- Mg6VCrO8 [P4/mmm], neutral O vacancy (next to 2 Cr and 4 Mg), 32-atom cell: r2SCAN density of states within about 0.4 eV of the Fermi level 0.046 states/eV per atom, spin polarisation near the Fermi level 96.45 %, net spin moment of the cell 2 μB, largest spin moment on one atom 3.335 μB
- Pd$_{4}$Ag$_{5}$Sn$_{3}$ [P3m1]: r2SCAN density of states within about 0.4 eV of the Fermi level 0.349 states/eV per atom
- orthorhombic ruthenium diboride: r2SCAN-L density of states within about 0.4 eV of the Fermi level 0.259 states/eV per atom
- Li$_{4}$Rh$_{2}$AlGa [P-4m2]: WC density of states within about 0.4 eV of the Fermi level 0.307 states/eV per atom
- Ba2RuFeO6 [Fm-3m], Ir substituting for Fe, 1 in 4: vdW-DF-C09 (remark: not the ground state) density of states within about 0.4 eV of the Fermi level 0.488 states/eV per atom, spin polarisation near the Fermi level 30.61 %, net spin moment of the cell 23.24 μB, largest spin moment on one atom 3.535 μB
- Pt$_{5}$S$_{4}$Se$_{3}$Te$_{3}$ [P1], arsenic replacing sulfur (AsS) (site 4 of 4), 1 of 8 replaced: HSE06+D3(BJ) density of states within about 0.4 eV of the Fermi level 0.137 states/eV per atom
- IrAl$_{5}$ [I4/mcm], neutral iridium vacancy (VIr), supercell size: 48 atoms: r2SCAN density of states within about 0.4 eV of the Fermi level 0.294 states/eV per atom
- A15 triniobium aluminide, beryllium replacing aluminum (BeAl), 1 of 8 replaced: r2SCAN+SOC density of states within about 0.4 eV of the Fermi level 1.175 states/eV per atom